DFT results

| Formula | Symmetry | Functional | Formation energy [eV per atom] |
|---|---|---|---|
| Ca3Ag2Al | P4/mmm | HSE06 hybrid DFT | -0.23 |